Calculated properties

According to r2SCAN+rVV10, a 6-atom Ti cluster on β-Si3N4(10-10) with 4.5 NH2 and 4.5 NH per nm² (lowest-energy geometry found, no chemical reaction with the support) (remark: this method missed its lab check; may include a change of the surface itself; rests on an intact structure that is metastable against reacting with the surface) has an energy per atom to break the cluster up completely into isolated adatoms on the surface of 1.51 eV, an E_(N−1) + E_1 − E_N (adsorbed clusters and isolated adatom) of 2.07 eV, an E_form per atom (vs. bulk metal) of 1.89 eV, an energy released per atom on forming the adsorbed cluster from free gas-phase atoms (positive if exothermic) of 2.99 eV, an energy required to break up into separate 4- and 2-atom clusters on the surface of 2.79 eV and an energy required to break up into separate 3- and 3-atom clusters on the surface of 2.27 eV.
At the HSE06+D3(BJ)//r2SCAN+rVV10 level, a 2-atom Bi cluster on 4H-SiC(0001), with one H on each top Si atom (lowest form found, unreacted with the surface) (remark: the same calculation in r2SCAN+rVV10 missed its lab check; rests on an intact structure that is metastable against reacting with the surface) shows an energy per atom to break the cluster up completely into isolated adatoms on the surface of 1.11 eV and an E_(N−1) + E_1 − E_N (adsorbed clusters and isolated adatom) of 2.23 eV.